Computed values

formula	symmetry	system	theory	net spin on all the Be atoms [electrons]	net spin on all the O atoms [electrons]	net spin on all the Si atoms [electrons]
α-quartz SiO2	P3221	Be on Si's site, charge -1, spin 1/2, about C1 symmetry	HSE06	-0.01	1.00	0.01